Computed values

AgIrMoTi (space group Pmm2) by PET-OMat-S (machine-learned potential) → formation enthalpy -0.06 eV per atom
AuGaSe2 (space group P-6m2) by DFT-LDA → formation enthalpy 0.17 eV per atom
Pb2HgSTe2 (space group P3m1) by PET-MAD-S 1.6 (machine-learned potential) → formation enthalpy -0.31 eV per atom
NaCl-type TeZn by SevenNet-l3i5 (machine-learned potential) → formation enthalpy -0.18 eV per atom; vs expt.: TeZn (zincblende, F-43m): formation enthalpy -120.5 kJ/mol (298 K)